## wurtzite GaN (space group P63mc), S on N's site next to a vacancy of Ga, charge +1, spin 3/2, about C3v symmetry, nucleus: N with 3 Ga at 1.93 to 1.94 Å, with the most spin, mean of 3 alike
HSE06 hybrid DFT results
remark: the ground state is unsure
¹⁴N A-tensor eigenvalue of smallest magnitude: -0.76 MHz
¹⁴N A-tensor eigenvalue of intermediate magnitude: -0.76 MHz
largest-magnitude principal value of the ¹⁴N hyperfine tensor: 38.1 MHz
core-polarization correction to the ¹⁴N Fermi-contact hyperfine coupling: -13.2 MHz

## ordered Hf0.5Zr0.5O2 (space group Pc, no. 7), tungsten incorporated on the hafnium sublattice complexed with a vacancy on the oxygen sublattice, polar orthorhombic phase, Hf and Zr in alternate (001) planes, charge +3, spin 1/2, on the O site with 2 Hf and 2 Zr at a mean 2.19 Å, about C1 symmetry, nucleus: O with 1 W at 1.98 Å and 2 Zr at 2.08 to 2.21 Å, 1.98 Å from the atom with the most spin
r²SCAN on HSE06 geometries results
atomic spin population (Voronoi partitioning): 0.061 electrons